Calculated properties

crystal  symmetry  system  functional  remark  result
NH2-terminated α-cristobalite SiO2(101) (4.9 groups per nm²)  -  reaction N-H* + SiH2(NEt2)2 → N-SiH2(NEt2)* + HNEt2 (first ligand exchange), 1.63 nm² cell  HSE06-D3(BJ)//r2SCAN+rVV10 with a ωB97M-V cluster correction  not checked against measurements; the surface is metastable, as it has a lower form  E(pre-reaction complex) − E(surface) − E(gas-phase reactant) -0.96 eV; energy of the separated products relative to the separated reactants -0.47 eV; reaction energy from isolated reactants to adsorbed products (before desorption) -0.87 eV; desorption energy E_des of the gaseous product 0.40 eV
amorphous Ta3N5  -  one triplet O2 molecule, at one cell's lowest site, centred 1.89 Å from the nearest atom of the undisturbed glass, closest contact O to N 2.27 Å  r2SCAN on r2SCAN+rVV10 geometries  not checked against measurements; a learned potential made the glass; bonds of the glass change; the search can miss sites where the gas takes an electron or reacts; for the intact gas, which may also react with the glass; the gas is partly an ion, which semilocal DFT favours; some of the gas's spin passes to the glass  gas insertion energy E_ins (w.r.t. the free gas, negative for binding) 1.08 eV
acetylacetone (enol) adsorbed on GaN(0001), with three Cl for every four top Ga atoms  -  coverage 0.95 per nm², intact  r2SCAN+rVV10  the slab has an unscreened polarization field  slab deformation energy 0.01 eV; distortion energy of the adsorbate, E_dist,ads 0.00 eV; adsorbate-surface interaction energy E_int at the adsorbed geometry -0.48 eV; non-local dispersion part of the adsorption energy -0.32 eV
gas-phase dissociative electron attachment e⁻ + GaCp3 → GaCp2 + Cp⁻  -  -  PBE0-D3(BJ)//ωB97X-D3(BJ)  not checked against measurements  thermochemical reaction threshold ΔE(0 K) 0.76 eV
TaCl5/monoclinic HfO2(001) adsorption system, bare surface  -  coverage 0.95 per nm², reacted: split into TaCl4 (on Hf and O) and Cl (on Hf), 1 Ta-Cl bond opened  ωB97M-V//r2SCAN+rVV10  not checked against measurements; the surface is metastable, as it has a lower form; other products may be lower  reaction energy for chemisorption from the gas, with reaction at the surface (negative = exothermic) -4.94 eV
reaction Zr(CH3CH(CH2)CH3)CpCl2* + H* → ZrCpCl2* + CH3CH(CH3)CH3* on Al-terminated D023-ZrAl3(110)  -  -  r2SCAN+rVV10//rev-vdW-DF2  the same calculation in rev-vdW-DF2 missed its lab check  barrier height from the separately adsorbed reactants 0.72 eV
W(CO)6 adsorbed on fluorinated rutile TiO2(110) with 5.2 terminal and 5.2 bridging F per nm²  -  coverage 0.87 per nm², intact  HSE06-D3//r2SCAN+rVV10  not checked against measurements; the gap nearly closes, so it's sensitive to the cell and method; depends on the slab's thickness; the surface is metastable, as it has a lower form  E_slab+ads − E_slab − E_ads,free -0.61 eV
β-Si3N4(10-10) (NH2: 4.5 nm⁻², NH: 4.5 nm⁻²)  -  band of the bend of NH bonded to two Si (one mode per cell) at the reacting site after the step N-H* + SiMe3(NMe2) → N-SiMe3* + HNMe2, 1.3 nm² cell  r2SCAN+rVV10  such values missed their lab check in r2SCAN+rVV10; the product may have lower forms  harmonic frequency 1284 cm^-1
bare ZrN(100) surface  -  ordered monolayer of the carboxylic acid C7H6O2 (R-COOH → RCOO* + ½ H2, R = phenyl), 3.18 molecules per nm², 1 per cell  r2SCAN+rVV10 on rev-vdW-DF2 geometries  this kind of calculation missed its lab check; such changes were mostly too negative  coating-induced work function change -0.01 eV
zinc on the hafnium site near the interface of a-HfO2 on a-InGaZn4O7  -  1.9 Å into the amorphous HfO2 from interface 2, at a site bonded to 8 O  hybrid DFT (HSE06)  one site in one model; a metastable level; includes a wider rearrangement of the stack; a charge may be bound only by the small cell; this method missed its lab check  (-1/-2) charge transition level above the VBM of amorphous InGaZn4O7 1.18 eV; thermodynamic transition level (-1/-2), energy below the conduction band minimum of amorphous InGaZn4O7 1.29 eV; (-1/-2) charge transition level above the VBM of amorphous HfO2 1.14 eV; thermodynamic transition level (-1/-2), energy below the conduction band minimum of amorphous HfO2 4.41 eV
H2O on C6H6-precovered Mo(321) (1.2 C6H6/nm²)  -  1.67 nm² cell  rev-vdW-DF2  this method missed its lab check on clean surfaces  chemisorption or physisorption energy (negative if bound) -0.90 eV
Si–Si bond cleavage in the silicon cluster model SiH(OH)2-SiH3 by HF2⁻ in the presence of NH4⁺ in aqueous solution  -  3 further explicit waters, etchant at 1 mol/L, its parts already together, associative path  DLPNO-CCSD(T)/CBS//B3LYP-D4 plus ωB97M-V/SMD solvation  this method missed its lab check; in ωB97M-V/SMD it lies below a neighboring minimum, so is no barrier from that side  Gibbs free energy of TS3 (3 H transfers) relative to the separated reactants at 25 °C 46.3 kJ/mol
monoclinic ZrO2  -  iron atom occupying a zirconium lattice site, charge -1, 5 unpaired electrons  hybrid DFT (HSE06)  -  7th shortest Fe–O interatomic distance 2.54 Å; k_stretch(Fe–O) for the 7th nearest O -2.5 eV/Å²
polar orthorhombic (Pca21) Hf0.5Zr0.5O2 with Zn on 3.12% of the cation sites and compensating vacancies on 1.56% of the O sites  -  (001) film at -2% biaxial strain, one quasi-random Zr16Hf15ZnO63 cell, uniform polarization reversal through the tetragonal structure  DFT-LDA  the same calculation in r2SCAN+rVV10 missed its lab check; real films switch at far lower fields  intrinsic switching field from the maximum slope of the energy path, forward 10.8 MV/cm; intrinsic switching field from the maximum slope of the energy path, backward 9.2 MV/cm
the reaction H2O* → OH* + H* on Ir(111) precovered with 7.8 CO per nm²  -  1.03 nm² cell  r2SCAN+rVV10//rev-vdW-DF2  the same calculation in rev-vdW-DF2 missed its lab check on clean surfaces' barriers; the layer rearranges into a higher form than its reference, and a lower one may exist  activation barrier relative to the adsorbed reactant 0.96 eV; activation energy of the reverse reaction from the separately adsorbed products 0.60 eV; E_TS − E(gas-phase reactant) 0.44 eV
ordered Hf0.5Zr0.5O2  Pc, no. 7  pair made of a titanium atom occupying a hafnium lattice site and an interstitial hydrogen atom, polar orthorhombic phase, Hf and Zr in alternate (001) planes, charge -3, spin 1, about C1 symmetry, nucleus: Zr with 7 O at 2.07 to 2.34 Å, 3.4 Å from the atom with the most spin  r2SCAN on HSE06 geometries  hardly checked against measurements for such a metal; the isotropic part is numerically unsure by about 3 MHz; the isotropic part lacks core polarization; in a test radical the isotropic part was over 25% off the all-electron value  ⁹¹Zr Fermi contact term A_iso 2.72 MHz